Calculated properties

Crystal; Space group; System; Functional; Remark; Result
YAlScGaN₄; Cm; -; GGA-PBEsol; doubtful; "average nearest-neighbor distance ⟨dNN⟩ 2.038 Å; a 10.79 Å"
6H-ZnS(101̄0) surface; P6₃mc; slab thickness = 4.4 Å; GGA-PBE; -; "average nearest-neighbor distance ⟨dNN⟩ 2.201 Å; film thickness (nucleus to nucleus) 3.968 Å; shortest interatomic distance d_min 2.088 Å"
B2 RhAl(110) surface; Pm3̄m; slab thickness = 4.2 Å; GGA-PBE; -; "average nearest-neighbor distance ⟨dNN⟩ 2.566 Å; film thickness (nucleus to nucleus) 2.117 Å; shortest interatomic distance d_min 2.566 Å"
B2 MgAu(110) surface; -; slab thickness = 9.3 Å; GGA-PBE; -; "average nearest-neighbor distance ⟨dNN⟩ 2.819 Å; film thickness (nucleus to nucleus) 6.967 Å; shortest interatomic distance d_min 2.791 Å"